Simulation summary

Within r2SCAN meta-GGA, ZnMg$_3$S$_3$Se (space group R3m) (biaxially strained by +1% in the (11$\bar{2}$0) plane) is found to have a lattice constant a of 4.021 Å, a lattice constant c of 39.77 Å, a density of 2.830 g/cm³, a mean distance to the nearest neighbour of 2.431 Å, a shortest distance from Se to its first shell of neighbours of 2.522 Å and a longest distance from Se to its first shell of neighbours of 2.585 Å.
Within r2SCAN meta-GGA, SnSi2Ge3 (space group I-4m2) (-1% uniaxial strain along [001]) is found to have a lattice constant a of 4.059 Å, a lattice constant c of 17.08 Å, a density of 4.636 g/cm³, a mean distance to the nearest neighbour of 2.451 Å, a shortest distance from Ge to its first shell of neighbours of 2.421 Å and a longest distance from Ge to its first shell of neighbours of 2.590 Å.